SrAgSb in P63mc (on the lattice of CaAgSb) was studied in HSE06 hybrid DFT, where its calculated minimum direct band gap equals 1.098 eV.
Within HSE06 hybrid DFT, CdBeMg₂S₄ in R3m is found to have a calculated Eg of 3.3 eV.